Relaxed structures from a DFT study of cyclo[CCCH2CHCHCHCHCH] adsorbed on Rh(100)

They can include metastable forms and reference structures, such as a clean host or a free molecule. Learned potentials proposed many of the starting structures, and made any amorphous part.

A slab (C8H7Rh80), relaxed in rev-vdW-DF2 with the first 48 atoms held:
95
Lattice="10.7803 0 0 0 10.7803 0 0 0 25" pbc="T T F"
Rh 0 0 6
Rh 2.695 0 6
Rh 5.39 0 6
Rh 8.085 0 6
Rh 0 2.695 6
Rh 2.695 2.695 6
Rh 5.39 2.695 6
Rh 8.085 2.695 6
Rh 0 5.39 6
Rh 2.695 5.39 6
Rh 5.39 5.39 6
Rh 8.085 5.39 6
Rh 0 8.085 6
Rh 2.695 8.085 6
Rh 5.39 8.085 6
Rh 8.085 8.085 6
Rh 1.347 1.347 7.906
Rh 4.043 1.347 7.906
Rh 6.738 1.347 7.906
Rh 9.433 1.347 7.906
Rh 1.347 4.043 7.906
Rh 4.043 4.043 7.906
Rh 6.738 4.043 7.906
Rh 9.433 4.043 7.906
Rh 1.347 6.738 7.906
Rh 4.043 6.738 7.906
Rh 6.738 6.738 7.906
Rh 9.433 6.738 7.906
Rh 1.347 9.433 7.906
Rh 4.043 9.433 7.906
Rh 6.738 9.433 7.906
Rh 9.433 9.433 7.906
Rh 0 0 9.811
Rh 2.695 0 9.811
Rh 5.39 0 9.811
Rh 8.085 0 9.811
Rh 0 2.695 9.811
Rh 2.695 2.695 9.811
Rh 5.39 2.695 9.811
Rh 8.085 2.695 9.811
Rh 0 5.39 9.811
Rh 2.695 5.39 9.811
Rh 5.39 5.39 9.811
Rh 8.085 5.39 9.811
Rh 0 8.085 9.811
Rh 2.695 8.085 9.811
Rh 5.39 8.085 9.811
Rh 8.085 8.085 9.811
Rh 1.348 1.342 11.718
Rh 4.048 1.336 11.723
Rh 6.745 1.341 11.725
Rh 9.436 1.344 11.734
Rh 1.333 4.038 11.731
Rh 4.033 4.051 11.714
Rh 6.741 4.051 11.743
Rh 9.431 4.054 11.726
Rh 1.346 6.737 11.718
Rh 4.051 6.738 11.731
Rh 6.74 6.741 11.738
Rh 9.425 6.737 11.733
Rh 1.355 9.431 11.718
Rh 4.06 9.442 11.743
Rh 9.419 9.432 11.741
Rh 6.742 9.453 11.771
Rh 2.675 2.693 13.529
Rh 0.007 5.411 13.549
Rh 2.682 5.399 13.549
Rh 0.005 8.078 13.548
Rh 2.698 8.087 13.549
Rh 0.045 10.745 13.532
Rh 0.048 2.708 13.579
Rh 5.273 2.716 13.596
Rh 8.155 2.659 13.646
Rh 5.363 5.429 13.568
Rh 5.386 8.091 13.559
Rh 8.091 8.051 13.565
Rh 2.698 10.777 13.553
Rh 5.425 0.048 13.678
Rh 8.075 5.394 13.687
Rh 8.145 10.769 13.69
C 6.514 3.248 15.03
C 7.639 4.057 15.162
C 9.165 2.281 15.5
H 10.29 2.287 15.546
C 5.724 2.225 15.648
C 7.415 0.265 15.745
C 6.056 0.801 15.679
C 8.714 0.879 15.659
H 9.521 0.205 15.983
H 5.33 0.2 16.244
C 8.607 3.532 16.226
H 7.444 10.033 16.162
H 4.886 2.537 16.284
H 9.427 4.236 16.423
H 8.099 3.289 17.175

A slab (C8H7Rh80), relaxed in rev-vdW-DF2 with the first 48 atoms held:
95
Lattice="10.7803 0 0 0 10.7803 0 0 0 25" pbc="T T F"
Rh 0 0 6
Rh 2.695 0 6
Rh 5.39 0 6
Rh 8.085 0 6
Rh 0 2.695 6
Rh 2.695 2.695 6
Rh 5.39 2.695 6
Rh 8.085 2.695 6
Rh 0 5.39 6
Rh 2.695 5.39 6
Rh 5.39 5.39 6
Rh 8.085 5.39 6
Rh 0 8.085 6
Rh 2.695 8.085 6
Rh 5.39 8.085 6
Rh 8.085 8.085 6
Rh 1.347 1.347 7.906
Rh 4.043 1.347 7.906
Rh 6.738 1.347 7.906
Rh 9.433 1.347 7.906
Rh 1.347 4.043 7.906
Rh 4.043 4.043 7.906
Rh 6.738 4.043 7.906
Rh 9.433 4.043 7.906
Rh 1.347 6.738 7.906
Rh 4.043 6.738 7.906
Rh 6.738 6.738 7.906
Rh 9.433 6.738 7.906
Rh 1.347 9.433 7.906
Rh 4.043 9.433 7.906
Rh 6.738 9.433 7.906
Rh 9.433 9.433 7.906
Rh 0 0 9.811
Rh 2.695 0 9.811
Rh 5.39 0 9.811
Rh 8.085 0 9.811
Rh 0 2.695 9.811
Rh 2.695 2.695 9.811
Rh 5.39 2.695 9.811
Rh 8.085 2.695 9.811
Rh 0 5.39 9.811
Rh 2.695 5.39 9.811
Rh 5.39 5.39 9.811
Rh 8.085 5.39 9.811
Rh 0 8.085 9.811
Rh 2.695 8.085 9.811
Rh 5.39 8.085 9.811
Rh 8.085 8.085 9.811
Rh 1.364 1.341 11.722
Rh 9.412 1.331 11.712
Rh 6.735 1.351 11.737
Rh 1.367 4.069 11.696
Rh 9.415 4.06 11.714
Rh 1.348 6.748 11.728
Rh 4.043 6.731 11.726
Rh 6.74 6.726 11.729
Rh 9.431 6.743 11.73
Rh 1.334 9.442 11.747
Rh 4.031 9.444 11.736
Rh 6.744 9.44 11.732
Rh 9.44 9.436 11.744
Rh 4.04 1.352 11.75
Rh 4.032 4.016 11.771
Rh 6.743 4.024 11.756
Rh 0.055 2.699 13.459
Rh 2.699 5.415 13.549
Rh 8.082 8.08 13.55
Rh 5.404 2.684 13.576
Rh 5.385 5.391 13.555
Rh 8.067 5.418 13.564
Rh 10.774 5.399 13.646
Rh 0 8.063 13.562
Rh 2.692 8.08 13.551
Rh 5.389 8.084 13.552
Rh 2.709 10.764 13.572
Rh 5.393 10.775 13.553
Rh 8.061 10.758 13.564
Rh 10.766 0.023 13.68
Rh 2.65 2.721 13.72
Rh 8.091 2.687 13.73
C 9.511 3.134 15.07
C 10.589 4.019 15.113
C 0.661 0.58 15.649
C 1.831 1.478 15.649
C 9.107 1.88 15.624
C 9.987 0.704 15.656
C 2.004 2.897 15.785
H 2.733 0.916 15.934
H 0.958 10.39 16.071
H 9.512 10.625 16.145
H 2.969 3.162 16.239
C 0.897 3.882 16.168
H 8.257 1.841 16.317
H 1.366 4.863 16.339
H 0.447 3.56 17.128

A slab (C8H7Rh80), relaxed in rev-vdW-DF2 with the first 48 atoms held:
95
Lattice="10.7803 0 0 0 10.7803 0 0 0 25" pbc="T T F"
Rh 0 0 6
Rh 2.695 0 6
Rh 5.39 0 6
Rh 8.085 0 6
Rh 0 2.695 6
Rh 2.695 2.695 6
Rh 5.39 2.695 6
Rh 8.085 2.695 6
Rh 0 5.39 6
Rh 2.695 5.39 6
Rh 5.39 5.39 6
Rh 8.085 5.39 6
Rh 0 8.085 6
Rh 2.695 8.085 6
Rh 5.39 8.085 6
Rh 8.085 8.085 6
Rh 1.347 1.347 7.906
Rh 4.043 1.347 7.906
Rh 6.738 1.347 7.906
Rh 9.433 1.347 7.906
Rh 1.347 4.043 7.906
Rh 4.043 4.043 7.906
Rh 6.738 4.043 7.906
Rh 9.433 4.043 7.906
Rh 1.347 6.738 7.906
Rh 4.043 6.738 7.906
Rh 6.738 6.738 7.906
Rh 9.433 6.738 7.906
Rh 1.347 9.433 7.906
Rh 4.043 9.433 7.906
Rh 6.738 9.433 7.906
Rh 9.433 9.433 7.906
Rh 0 0 9.811
Rh 2.695 0 9.811
Rh 5.39 0 9.811
Rh 8.085 0 9.811
Rh 0 2.695 9.811
Rh 2.695 2.695 9.811
Rh 5.39 2.695 9.811
Rh 8.085 2.695 9.811
Rh 0 5.39 9.811
Rh 2.695 5.39 9.811
Rh 5.39 5.39 9.811
Rh 8.085 5.39 9.811
Rh 0 8.085 9.811
Rh 2.695 8.085 9.811
Rh 5.39 8.085 9.811
Rh 8.085 8.085 9.811
Rh 1.348 1.345 11.741
Rh 4.042 1.35 11.726
Rh 9.438 1.349 11.733
Rh 6.74 1.351 11.721
Rh 4.032 4.035 11.744
Rh 6.744 4.037 11.72
Rh 1.349 6.735 11.733
Rh 4.051 6.725 11.713
Rh 6.743 6.729 11.71
Rh 9.44 6.723 11.725
Rh 1.344 9.435 11.742
Rh 4.038 9.438 11.733
Rh 6.73 9.441 11.716
Rh 9.421 9.443 11.719
Rh 9.455 4.045 11.759
Rh 1.346 4.053 11.771
Rh 5.4 0.012 13.549
Rh 8.074 0.01 13.549
Rh 5.412 5.38 13.537
Rh 5.415 8.082 13.526
Rh 8.036 8.083 13.52
Rh 2.706 2.663 13.564
Rh 5.393 2.69 13.552
Rh 8.086 2.692 13.555
Rh 10.779 2.668 13.569
Rh 2.714 5.414 13.607
Rh 8.076 5.388 13.552
Rh 10.677 8.075 13.608
Rh -0.001 0.015 13.672
Rh 0.021 5.41 13.678
Rh 2.761 8.068 13.654
Rh 2.713 10.774 13.669
C 0.666 9.405 15.032
C 2.075 9.457 15.089
C 2.412 6.255 15.63
C 0.965 6.091 15.725
C 3.216 7.476 15.668
C 10.528 8.483 15.675
C 10.673 7.049 15.799
H 4.281 7.239 15.806
H 2.954 5.365 15.998
H 9.562 8.874 16.012
H 9.739 6.587 16.138
H 0.683 5.12 16.151
C 2.801 8.825 16.264
H 3.705 9.388 16.535
H 2.153 8.733 17.155
